DFT results

Crystal, Space group, System, Functional, Result
hexagonal B4KMg, P6/mmm, -, r²SCAN, theoretical density 2.53 g/cm^3; E_hull (compound itself excluded from the hull) 262 meV/atom; cohesive energy per atom 4.44 eV atom⁻¹; D(EF) 0.24 per eV per atom
Sc2TiB4N, R-3m, -, r²SCAN, shear elastic modulus 212 GPa; E-modulus 481 GPa
arsenopyrite-type IrN2, -, -, r²SCAN, theoretical density 13.31 g/cm^3; E_hull (compound itself excluded from the hull) 323 meV/atom; cohesive energy per atom 5.26 eV atom⁻¹
orthorhombic Be4PdPt, F222, -, r²SCAN, ΔEf -0.5 eV atom⁻¹
triclinic Bi12Mo3O36Te2W, P1, -, r²SCAN, electronic dielectric constant 5.97; wavenumber of the lowest optical phonon at the Γ point 39 1/cm; maximum zone-center phonon frequency with LO-TO splitting 952 1/cm
rhombohedral LaOSi, R-3m, -, r²SCAN, magnetic moment per atom 0.0 μB/atom
tetragonal In2La3NaSe8, I-42d, -, r²SCAN, calculated bandgap energy 2.5 eV
tetragonal Al7Cu2LiZn2 (100) surface, P4/mmm, -, r²SCAN, E_vac − EF 4.1 eV
tetragonal Ag3As4CsHg2Se12Sn, P-42c, -, r2SCAN+rVV10, average volume per atom 28 Å3/atom
Cu3Au-type InMg3, -, -, r²SCAN, second-highest principal plasma energy divided by the highest 1; solar absorptivity of a planar surface 16 %; luminous transmittance in daylight (10 nm film) 19 %; Q_LSP (−ε′/ε″) at 633 nm 1.76; power reflection coefficient at 633 nm 84 %; absolute reflectance anisotropy between polarizations at 633 nm 0 points
cubic CaIr8Lu3Sc4, Pm-3m, -, r²SCAN, incompressibility 160 GPa
cubic AcN, Fm-3m, -, r²SCAN, theoretical density 9.44 g/cm^3; E_hull (compound itself excluded from the hull) 5 meV/atom; cohesive energy per atom 5.44 eV atom⁻¹; D(EF) 0.03 per eV per atom
rhombohedral O7TiV2, R-3, -, r2SCAN+U, theoretical density 2.79 g/cm^3; E_hull (compound itself excluded from the hull) -17 meV/atom
V5WSi2, Pmn21, -, isotropic Eliashberg theory in r2SCAN, superconducting Tc within the isotropic approximation to Eliashberg theory 28.0 K
tetragonal GeN4SnZn2, I-4, -, r2SCANh, calculated bandgap energy 1.9 eV
triclinic GeO13Sn2Ta4, P1, temperature: 300, Boltzmann equation in r2SCAN, "average κL at 300 K (BTE, r2SCAN) 2.30 W m⁻¹ K⁻¹; mean fractional phonon linewidth at T = 300 K from r²SCAN Boltzmann transport calculations 2.87 %; fraction of the phonon thermal conductivity carried by interband tunneling at 300 K (r2SCAN BTE) 17.83 %"